First-principles data

Mg$_{3}$V$_{2}$O$_{8}$ (Cmce, orthorhombic) | r²SCAN+rVV10 (remark: without LO-TO splitting) | highest zone-center phonon frequency 929 cm⁻¹
Na$_{2}$AlBO$_{4}$ (I$\bar{4}$, tetragonal) | r²SCAN | formation energy -2.58 eV per atom
BaLa2Y2O7 (Cmc21) | HSE06 | calculated band gap 5.75 eV
Co4Ga3Sn (R-3m) | r²SCAN (remark: the magnetic order is undecided) | largest atomic moment 0.99 μB | magnetisation 0.00 T | size of the spin polarisation at Fermi level 0.00 % | lead of parallel spins over the best other order -4 meV per magnetic atom
ordered Mg$_{0.8}$Hg$_{0.2}$O (C2/m, monoclinic) | r²SCAN | density 6.02 g/cm³ | energy above competing phases 128 meV/atom | cohesive energy 4.48 eV/atom
SrHI (P4/nmm, tetragonal) | r²SCAN+rVV10 | calculated band gap 3.65 eV
CdSnP$_{2}$ chalcopyrite(114) surface | r²SCAN+rVV10 | surface energy 0.93 J/m²
VO(OH)$_{2}$ (C2/c, monoclinic) | r²SCAN+U+rVV10 | formation energy -1.78 eV per atom